DFT results

Li2RhH3 in Immm was studied in r2SCAN, where its logarithmic average phonon frequency ω_log in r2SCAN equals 60.4 meV, its London magnetic penetration depth of the defect-free crystal from r2SCAN equals 38 nm, its ξ_clean (r²SCAN) equals 1326 nm, its r2SCAN superconducting gap anisotropy on the Fermi surface equals 90 % and its λ⟨ω²⟩ (r2SCAN) equals 2985 meV².
Within r2SCAN, L12 Pt3Zn is found to have a logarithmic average phonon frequency ω_log in r2SCAN of 11.2 meV, a London magnetic penetration depth of the defect-free crystal from r2SCAN of 37 nm, a ξ_clean (r²SCAN) of 326 nm, a r2SCAN superconducting gap anisotropy on the Fermi surface of 77 %, a λ⟨ω²⟩ (r2SCAN) of 91 meV² and a thermodynamic critical magnetic field at 0 K of 21 mT.
YBeBr in P-3m1 was studied in r2SCAN, where its logarithmic average phonon frequency ω_log in r2SCAN equals 20.2 meV, its London magnetic penetration depth of the defect-free crystal from r2SCAN equals 89 nm, its ξ_clean (r²SCAN) equals 106 nm, its r2SCAN superconducting gap anisotropy on the Fermi surface equals 21 % and its λ⟨ω²⟩ (r2SCAN) equals 627 meV².
Within r2SCAN, Zr4Ni4Pb3Bi in P-43m is found to have a logarithmic average phonon frequency ω_log in r2SCAN of 18.2 meV and an electron–phonon coupling constant times mean square phonon energy of 60 meV².
Within r2SCAN, AuGa2 in Fm-3m is found to have a logarithmic average phonon frequency ω_log in r2SCAN of 8.8 meV, a London magnetic penetration depth of the defect-free crystal from r2SCAN of 32 nm, a ξ_clean (r²SCAN) of 952 nm, a r2SCAN superconducting gap anisotropy on the Fermi surface of 34 % and an electron–phonon coupling constant times mean square phonon energy of 96 meV².
Within r2SCAN, Pt7Zn in Fm-3m is found to have a logarithmic average phonon frequency ω_log in r2SCAN of 10.9 meV, a London magnetic penetration depth of the defect-free crystal from r2SCAN of 33 nm, a ξ_clean (r²SCAN) of 656 nm, a λ⟨ω²⟩ (r2SCAN) of 77 meV² and a thermodynamic critical magnetic field at 0 K of 12 mT.
YScB4C4 in P4/m was studied in r2SCAN, where its logarithmic average phonon frequency ω_log in r2SCAN equals 35.0 meV, its London magnetic penetration depth of the defect-free crystal from r2SCAN equals 52 nm, its ξ_clean (r²SCAN) equals 238 nm, its r2SCAN superconducting gap anisotropy on the Fermi surface equals 58 % and its λ⟨ω²⟩ (r2SCAN) equals 1248 meV².
ZrBeB in P6_3/mmc was studied in r2SCAN, where its logarithmic average phonon frequency ω_log in r2SCAN equals 36.2 meV, its London magnetic penetration depth of the defect-free crystal from r2SCAN equals 42 nm, its ξ_clean (r²SCAN) equals 480 nm, its r2SCAN superconducting gap anisotropy on the Fermi surface equals 43 % and its λ⟨ω²⟩ (r2SCAN) equals 944 meV².
Ba2Sr2Sn3Si in Imm2 was studied in r2SCAN, where its logarithmic average phonon frequency ω_log in r2SCAN equals 11.0 meV and its λ⟨ω²⟩ (r2SCAN) equals 38 meV².
SrSn3 in P4mm was studied in r2SCAN, where its logarithmic average phonon frequency ω_log in r2SCAN equals 6.7 meV, its London magnetic penetration depth of the defect-free crystal from r2SCAN equals 79 nm, its ξ_clean (r²SCAN) equals 214 nm, its r2SCAN superconducting gap anisotropy on the Fermi surface equals 60 % and its λ⟨ω²⟩ (r2SCAN) equals 55 meV².
Within r2SCAN, ThIrSi in P6_3/mmc is found to have a logarithmic average phonon frequency ω_log in r2SCAN of 5.8 meV, a London magnetic penetration depth of the defect-free crystal from r2SCAN of 85 nm, a ξ_clean (r²SCAN) of 9 nm, a r2SCAN superconducting gap anisotropy on the Fermi surface of 50 % and a λ⟨ω²⟩ (r2SCAN) of 260 meV².
Within r2SCAN, Hf2IrSi2 in P4/mbm is found to have a logarithmic average phonon frequency ω_log in r2SCAN of 18.0 meV and a λ⟨ω²⟩ (r2SCAN) of 222 meV².
Ti7InH4 in P4/mmm was studied in r2SCAN, where its logarithmic average phonon frequency ω_log in r2SCAN equals 16.8 meV, its London magnetic penetration depth of the defect-free crystal from r2SCAN equals 89 nm, its ξ_clean (r²SCAN) equals 540 nm and its λ⟨ω²⟩ (r2SCAN) equals 349 meV².
Within r2SCAN, Li2MgPb3 in P-3m1 is found to have a logarithmic average phonon frequency ω_log in r2SCAN of 5.8 meV, a London magnetic penetration depth of the defect-free crystal from r2SCAN of 31 nm, a ξ_clean (r²SCAN) of 320 nm, a r2SCAN superconducting gap anisotropy on the Fermi surface of 34 % and a λ⟨ω²⟩ (r2SCAN) of 92 meV².
Within r2SCAN, KW2O6 in Fm-3m is found to have a logarithmic average phonon frequency ω_log in r2SCAN of 39.1 meV and a λ⟨ω²⟩ (r2SCAN) of 658 meV².
Within r2SCAN, ZrTcSb in I4/mmm is found to have a logarithmic average phonon frequency ω_log in r2SCAN of 16.8 meV, a λ_L (clean limit) of 69 nm, a ξ_clean (r²SCAN) of 87 nm, a r2SCAN superconducting gap anisotropy on the Fermi surface of 51 % and a λ⟨ω²⟩ (r2SCAN) of 226 meV².
Within r2SCAN, NaCaPdH6 in F-43m is found to have a logarithmic average phonon frequency ω_log in r2SCAN of 70.2 meV, a London magnetic penetration depth of the defect-free crystal from r2SCAN of 74 nm, a ξ_clean (r²SCAN) of 77 nm, a r2SCAN superconducting gap anisotropy on the Fermi surface of 12 %, a λ⟨ω²⟩ (r2SCAN) of 7161 meV² and a thermodynamic critical magnetic field at 0 K of 45 mT.